With transition-state theory on rev-vdW-DF2//r2SCAN+rVV10 (no better than guessing on published processes), we obtain for the initial uptake of bis(ethylcyclopentadienyl)ruthenium after the inhibitor 3-hexyne (100 Pa; a layer with a one-molecule gap in each cell wherever it stays) on clean Ru(0001) surface versus an a-Ta2O5 surface with 4.7 OH groups per nm² (precursor at 10 Pa) (remark: this method missed its lab check on sticking probabilities; first steps on ideal surfaces, not a film's selectivity; one patch of a glass that a learned potential made; the slab has a lower form; this approach missed its lab check on selectivity; uptake on Ru(0001) is rough) a log10 of the Ru(0001)/Ta2O5 uptake rate ratio at 150 °C of 3.8, a log10 of the Ru(0001)/Ta2O5 uptake rate ratio at 250 °C of 2.9 and a log10 of the Ru(0001)/Ta2O5 uptake rate ratio at 350 °C of 2.6.